DFT results

r²SCAN, at 0 K, by one route run on Ba₃SrHf₄O₁₂ (I4/mmm) finished: spontaneous polarization = 0 μC cm⁻²
r²SCAN, at 0 K, by one route run on SrCa₃Hf₄O₁₂ (Pm) finished: spontaneous polarization = 2.1 μC cm⁻²